diffusion of the pair of substitutional Ru and a vacancy on Al sites along the Σ5 (310)[001] symmetric tilt grain boundary in CsCl-type RhAl / GGA-PBEsol (remark: not checked against measurements; not relaxed in its magnetic state) / migration energy along [001] 0.73 eV
hexagonal CMo (space group P-6m2, no. 187), Pd(Mo) / r²SCAN / q_Bader(Pd) 0.21 e / Pd magnetic moment 0 μ_B / trace of the relaxation volume tensor 0.9 Å³ / nearest Pd–C separation 2.28 angstrom / nearest Pd–Mo separation 2.80 angstrom
a-InGaZnO (In:Ga:Zn = 2:3:1), O atom (bonded to 1 In, 1 Ga and 1 Zn; 2.63 Å from the defect) at an O vacancy with one H 2.6 Å away (charge -1; as H on metal; the missing O was bonded to 3 In; the metals nearest to the vacant site are In at 1.5 Å, In at 2.0 Å, In at 2.3 Å, Ga at 3.1 Å and Zn at 3.2 Å) / HSE06 on r2SCAN geometries (remark: such values missed their lab check; a learned potential made the glass; metals trap two of the electrons, and in HSE06 such forms are almost never as stable as charge +1) / ¹⁷O quadrupole coupling C_Q (eQV_zz/h) 5.81 MHz
(101) surface of α-cristobalite SiO2 with 4.9 Q³ silanols/nm², band of the Hf-Cl stretch of Cl bonded to Hf (one mode per cell) at the reacting site after the step Zr-O-H* + HfCl4 → Zr-O-HfCl3* + HCl (earlier: ZrCl4 binds at O-H and loses Cl as HCl, then H2O replaces the grafted group's Cl with OH, releasing HCl (three times)), 1.6 nm² cell / r2SCAN+rVV10 (remark: such values missed their lab check in r2SCAN+rVV10; the product may have lower forms; less sure, as it couples to atoms that were held) / harmonic frequency 327 cm^-1 / harmonic wavenumber with deuterium substituted for hydrogen 321 cm^-1